Computed values

With PET-MAD-S 1.6 (machine-learned potential), we obtain for Mg2SiGeO6 in No. 8 (+1.12% shear strain between [010] and [100]) a strain energy of 0.052 meV/atom and a shear stress of 0.150 GPa. Calculations on In4P3As in No. 160 (+2% biaxial strain in the (0001) plane, other dimensions held) with PET-OMAD-S (machine-learned potential) yield a strain energy of 9.317 meV/atom and an average of the two in-plane principal stresses (tension taken as positive) of 2.731 GPa. Calculations on BaSrZr2O6 in No. 225 (-2.4% biaxial strain in the (001) plane, other dimensions held) with DFT-LDA yield a strain energy of 24.84 meV/atom and an average of the two in-plane principal stresses (tension taken as positive) of -12.36 GPa. Calculations on TaNbP2 in No. 187 (+2.25% biaxial strain in the (0001) plane) with PET-OMat-S (machine-learned potential) yield a strain energy of 16.27 meV/atom and an average of the two in-plane principal stresses (tension taken as positive) of 6.864 GPa. Calculations on VMo2CrN4 in No. 187 (+5.4% shear strain between [11-20] and [0001]) with PET-OMAD-S (machine-learned potential) yield a strain energy of 20.11 meV/atom and a shear stress of 13.18 GPa. With PET-OMAD-S+D3(BJ) (machine-learned potential), we obtain for LiInBr2I2 in No. 10 (+2% biaxial strain in the (100) plane) a strain energy of 3.393 meV/atom and an average of the two in-plane principal stresses (tension taken as positive) of 0.925 GPa. Calculations on a nanosheet of GeSe (germanium selenide) (-1.5% biaxial strain in its plane) with DFT (PBEsol) yield a strain energy of 4.208 meV/atom and an average in-plane stress σ_2D (+ tensile, − compressive) of -1.202 N/m. Calculations on ZnGeN2 (zinc germanium nitride) in No. 156 (+2.4% biaxial strain in the (10-10) plane, other dimensions held) with PET-OMAD-S+D3(BJ) (machine-learned potential) yield a strain energy of 14.95 meV/atom and an average of the two in-plane principal stresses (tension taken as positive) of 8.283 GPa. With PET-OMat-S (machine-learned potential), we obtain for YSc2AlN4 in No. 12 (+1% biaxial strain in the (100) plane) a strain energy of 2.901 meV/atom and an average of the two in-plane principal stresses (tension taken as positive) of 3.902 GPa. Calculations on alpha-bismuth ferrite (+2% uniaxial strain along [0001]) with MACE-MPA-0 (machine-learned potential) (remark: not the ground state) yield a strain energy of 1.949 meV/atom and a longitudinal stress in uniaxial tension (+) or compression (−) of 2.418 GPa. Calculations on GeSi3O8 in C2 (-2.25% biaxial strain in the (001) plane, other dimensions held) with rigid-ion Morse (force field) yield a strain energy of 2.338 meV/atom and an average of the two in-plane principal stresses (tension taken as positive) of -1.224 GPa. Calculations on Cd4HgSe2Te3 in No. 44 (+1% biaxial strain in the (100) plane, other dimensions held) with DFT (PBEsol) yield a strain energy of 1.640 meV/atom and an average of the two in-plane principal stresses (tension taken as positive) of 0.972 GPa. With DFT (PBEsol), we obtain for CuAu-type InGaAs2 (+3% uniaxial strain along [110]) a strain energy of 4.136 meV/atom and a longitudinal stress in uniaxial tension (+) or compression (−) of 1.837 GPa. With DFT-LDA, we obtain for InGa3Se3S in P3m1 (-0.8% biaxial strain in the (0001) plane) a strain energy of 1.110 meV/atom and an average of the two in-plane principal stresses (tension taken as positive) of -0.926 GPa. Calculations on MgZn5S6 in No. 8 (+3% uniaxial strain along [001], other dimensions held) with PET-MAD-S 1.6+D3(BJ) (machine-learned potential) yield a strain energy of 6.109 meV/atom and a longitudinal stress in uniaxial tension (+) or compression (−) of 3.260 GPa. With Tersoff (force field), we obtain for Ge5Si3 in No. 8 (-2% uniaxial strain along [010]) a strain energy of 3.866 meV/atom and a longitudinal stress in uniaxial tension (+) or compression (−) of -2.833 GPa. With PET-MAD-S 1.6+D3(BJ) (machine-learned potential), we obtain for t-lanthanum niobate (+1% biaxial strain in the (001) plane) a strain energy of 2.006 meV/atom and an average of the two in-plane principal stresses (tension taken as positive) of 2.297 GPa. With BLYP, we obtain for wurtzite ZnO in P63mc (-1.5% biaxial strain in the (0001) plane) a strain energy of 4.420 meV/atom and an average of the two in-plane principal stresses (tension taken as positive) of -3.325 GPa. With r²SCAN+rVV10, we obtain for BN (boron nitride) in No. 42 (+1.5% biaxial strain in the (010) plane) a strain energy of 13.30 meV/atom and an average of the two in-plane principal stresses (tension taken as positive) of 15.72 GPa. Calculations on SiGe in No. 40 (+3% shear strain between [001] and [010]) with MACE-MPA-0 (machine-learned potential) yield a strain energy of 3.536 meV/atom and a shear stress of 1.736 GPa. Calculations on In4AlP5 in No. 160 (-1% biaxial strain in the (0001) plane) with DFT (PBE) yield a strain energy of 2.341 meV/atom and an average of the two in-plane principal stresses (tension taken as positive) of -1.415 GPa. With PET-MAD-S 1.6 (machine-learned potential), we obtain for vacancy-ordered double perovskite Cs2SnCl6 in Fm-3m (-1.5% biaxial strain in the (001) plane) a strain energy of 0.952 meV/atom and an average of the two in-plane principal stresses (tension taken as positive) of -0.304 GPa. Calculations on AgBiI4 (silver bismuth tetraiodide) in No. 74 (+3% shear strain between [100] and [001]) with PET-OMAD-S+D3(BJ) (machine-learned potential) yield a strain energy of 0.886 meV/atom and a shear stress of 0.282 GPa. Calculations on NaTiNBr in No. 160 (-1.5% biaxial strain in the (0001) plane) with MACE-MPA-0 (machine-learned potential) yield a strain energy of 4.140 meV/atom and an average of the two in-plane principal stresses (tension taken as positive) of -2.733 GPa. Calculations on TaSbO5 in No. 10 (+2.4% biaxial strain in the (001) plane) with MACE-MPA-0 (machine-learned potential) yield a strain energy of 18.84 meV/atom and an average of the two in-plane principal stresses (tension taken as positive) of 8.485 GPa. With r2SCAN meta-GGA, we obtain for GaAlSb2 in No. 12 (-2% biaxial strain in the (001) plane) (remark: doubtful) a strain energy of 6.032 meV/atom. With PET-OMat-S+D3(BJ) (machine-learned potential), we obtain for WMo3S8 in No. 8 (+1.5% uniaxial strain along [001]) a strain energy of 2.423 meV/atom and a longitudinal stress in uniaxial tension (+) or compression (−) of 2.938 GPa. With DFT (PBEsol), we obtain for BaCaSb4 in Pm (+0.8% biaxial strain in the (001) plane) a strain energy of 0.746 meV/atom and an average of the two in-plane principal stresses (tension taken as positive) of 0.469 GPa. With PET-OMAD-S (machine-learned potential), we obtain for ScInN2 in No. 12 (-0.8% biaxial strain in the (001) plane) a strain energy of 1.863 meV/atom and an average of the two in-plane principal stresses (tension taken as positive) of -3.155 GPa. With rev-vdW-DF2, we obtain for WMo3Se8 in No. 187 (+1.5% biaxial strain in the (0001) plane) a strain energy of 5.775 meV/atom and an average of the two in-plane principal stresses (tension taken as positive) of 3.057 GPa. Calculations on BaSrBi in No. 44 (-2.4% biaxial strain in the (100) plane) with AM05 yield a strain energy of 10.20 meV/atom and an average of the two in-plane principal stresses (tension taken as positive) of -1.730 GPa. Calculations on HfPtS4 in P2/m (-4.5% uniaxial strain along [001]) with MACE-MPA-0+D3(BJ) (machine-learned potential) yield a strain energy of 11.76 meV/atom and a longitudinal stress in uniaxial tension (+) or compression (−) of -4.201 GPa.